When InBiS3 (space group Ama2) is calculated with r2SCAN+rVV10, the depth of the monolayer valence band maximum below the vacuum level is 6.50 eV, the electron affinity of the monolayer is 4.64 eV, the vertical distance between the top and bottom atoms of a layer is 6.68 Å, the repeat distance per layer in the bulk is 9.63 Å and the shortest interatomic distance between layers is 3.54 Å.

We ran r2SCAN with HSE06 band edges on a substitutional N impurity at the O site (N(O)) in Sn2MgO5 (space group Cmcm) (Wyck. 8f, x/a = 0, y/b = 0.31, z/c = 0.06) and found that its (0/1+) thermodynamic transition level above the valence band edge is 0.13 eV, its (0/1+) thermodynamic transition level below the conduction band edge is 3.47 eV, its (1-/0) thermodynamic transition level above the valence band edge is 2.12 eV and its (1-/0) thermodynamic transition level below the conduction band edge is 1.48 eV.

When Al on Be's site in HgBeTe2 (space group I-42d) is calculated with r2SCAN+rVV10 with HSE06 band edges, the (0/1+) thermodynamic transition level above the valence band edge is 1.89 eV and the (0/1+) thermodynamic transition level below the conduction band edge is 0.02 eV.

When the (001) face of CaBa2O2F2 (space group I4/mmm) (terminated by F over Ba, from the bulk band edges) is calculated with r²SCAN, the CBM depth below vacuum is 0.47 eV.

We ran DD-RSH-CAM on interstitial Ta (Ta(i)) in M'-type TaYO4 and found that its (4+/5+) thermodynamic transition level above the valence band edge is 3.36 eV, its (4+/5+) thermodynamic transition level below the conduction band edge is 3.57 eV, its (3+/4+) thermodynamic transition level above the valence band edge is 3.87 eV, its (3+/4+) thermodynamic transition level below the conduction band edge is 3.06 eV, its (2+/3+) thermodynamic transition level above the valence band edge is 3.97 eV and its (2+/3+) thermodynamic transition level below the conduction band edge is 2.96 eV.

When interstitial I in Na2PbI4 (space group Cmmm) is calculated with DD-RSH-CAM, the (0/1+) thermodynamic transition level above the valence band edge is 1.75 eV, the (0/1+) thermodynamic transition level below the conduction band edge is 2.64 eV, the (1-/0) thermodynamic transition level above the valence band edge is 2.85 eV and the (1-/0) thermodynamic transition level below the conduction band edge is 1.55 eV.

When interstitial N (N(i)) in Ca4CN4 (space group Pnma) is calculated with DD-RSH-CAM, the (3-/1-) thermodynamic transition level above the valence band edge is 2.75 eV and the (3-/1-) thermodynamic transition level below the conduction band edge is 0.67 eV.

We ran DD-RSH-CAM on a substitutional N impurity at the O site (N(O)) in Pt2PdMgO6 (space group Cmmm) (8p position with fractional coordinates 0.21, 0.37, 0) and found that its (1-/0) thermodynamic transition level above the valence band edge is 1.54 eV and its (1-/0) thermodynamic transition level below the conduction band edge is 1.10 eV.

When the (10-11) face of In2EuP2 (space group P6_3/mmc) (terminated by In (out of EuIn2) over In, P and Eu) is calculated with r2SCAN+rVV10, the work function Φ is 3.88 eV.

When the (110) face of GaZn2O2N (space group Cmc2_1) (terminated by ZnO over ZnO, from the bulk band edges) is calculated with HSE06, the CBM depth below vacuum is 3.96 eV.

We ran HSE06 on a statistically disordered mixed crystal of Bi2Te2Se0.6S0.4 (space group R-3m) and found that its calculated Eg is 0.72 eV.

We ran r²SCAN on the (110) face of AgSnO5As (space group C2/c) (terminated by O over AgOAs) and found that its vertical relaxation of surface oxygen (negative towards the centre of the slab) is -0.27 Å.

When the (100) face of NbSiP (space group P4/nmm) (terminated by half a layer of NbSiP over NbSiP) is calculated with r²SCAN, the surface energy σ is 2.13 J/m2.

We ran r²SCAN on the (001) face of HgHf2 (space group I4/mmm) (terminated by Hf over Hf and, on the other side, terminated by Hg over Hf) and found that its mean surface energy γ is 1.52 J/m2 and its average of the principal surface stresses (mean of both faces, tension positive) is 2.2 N/m.

We ran r²SCAN on LiNbO3-type ZnGeO3 (space group R3c) and found that its heat of formation is -1.69 eV/atom.

When the (001) surface of BiAl(BO3)2 (space group C2) (ending in half a plane of Bi over O) is calculated with r²SCAN, the surface energy σ is 0.93 J/m2.

When migration of the Zn interstitial in bixbyite Y2O3 (q=+2) is calculated with RPA+ on r2SCAN's orbitals (remark: this method missed its lab check), the ΔEm for three-dimensional migration is 0.72 eV.

When the N–S complex (N(O)–S(O)) in monoclinic HfO2 (space group P2_1/c) is calculated with HSE06 (remark: N_O–S_O(+5) may not be converged; a level of N_O–S_O may be missing), the total magnetic moment in charge state +5 is 0 μB.

When a substitutional Tm impurity at the Zn site (Tm(Zn)) in ZnMgO2 (space group P3m1) (at the allowed chemical potentials that minimize its formation energy) is calculated with r2SCAN with HSE06 band edges, the formation energy at the VBM for charge state +1 is -1.73 eV and the formation energy at the VBM for charge state 0 is 1.73 eV.

We ran HSE06 on the (001) surface of CaAlTaO5 (space group C2/c) (ending in half a plane of CaAlO over O, from the bulk band edges) and found that its CBM depth below vacuum is 2.19 eV.

We ran r²SCAN on a dilute Sn solute in Ni3Cu (space group Pm-3m) (remark: it replaces Cu; with a chemical potential of 0.0 eV for the replaced atom) and found that its enthalpy of solution from the pure element is -0.28 eV.

When the (010) face of double perovskite WMgCa2O6 (terminated by O over O, from the bulk band edges) is calculated with r²SCAN, the valence band maximum below the vacuum level is 7.31 eV.

We ran r2SCAN+rVV10 on a self-trapped hole (STH) in ZnMgLa2Te5 (space group Cmc2_1) (remark: no self-trapped carrier was found) and found that its EST is 0.00 eV.

We ran r²SCAN on the (10-11) face of Co3HfB2 (space group P6/mmm) (terminated by Co over B) and found that its work function Φ is 4.62 eV.